Simulation summary

Task: estimate the r2SCAN+rVV10 result for the (201) surface of antipolar orthorhombic (Pbca) Hf0.5Zr0.5O2 (long axis a, with water at a chemical potential of -1.5 eV from a free molecule's energy at 0 K, lowest termination found) (remark: not checked against measurements).
Answer: surface energy 1.88 J/m² and water coverage 0 H2O per nm²